Task: estimate the r²SCAN result for ScHf₃Ni₂Si₄ (scandium hafnium nickel silicide) [Cm, monoclinic].
Answer: magnetic moment 0.00 μB/atom

Q: What does r²SCAN give for Li₆O₅ [P31m, trigonal]?
A: The magnetic moment is 0.00 μB/atom.

Q: What does r²SCAN give for CGeMn₂Th [Cmcm, orthorhombic]?
A: The magnetic moment is 0.00 μB/atom.

Task: estimate the r2SCAN+rVV10 result for K3Cu8Se8 [P4/mmm].
Answer: magnetic moment 0.00 μB/atom

Task: estimate the GGA-PBE result for Ce₃Co₇P₅ (cerium cobalt phosphide) [I4̄m2, tetragonal].
Answer: magnetic moment 0.36 μB/atom

Task: estimate the r²SCAN result for Pb₂TcO₄ (lead technetium oxide) [P4₂/mbc, tetragonal].
Answer: magnetic moment 0.00 μB/atom

Q: What does GGA-PBE give for BaMnCuSb₂ (barium manganese copper antimonide) [I4̄m2, tetragonal]?
A: The magnetic moment is 0.80 μB/atom.

Task: estimate the r2SCAN+rVV10 result for NbBr2Cl2 [Immm].
Answer: magnetic moment 0.00 μB/atom

Task: estimate the r2SCAN+U+rVV10 result for CsMnF4 [P-62m].
Answer: magnetic moment 0.00 μB/atom

Q: What does r²SCAN give for gadolinium cuprate [I4/mmm, tetragonal]?
A: The magnetic moment is 0.00 μB/atom.

Q: What does GGA-PBE give for silica [I4̄2d, tetragonal]?
A: The magnetic moment is 0.00 μB/atom.

Q: What does r²SCAN give for Li2ZnSn5 [I-42d]?
A: The magnetic moment is 0.00 μB/atom.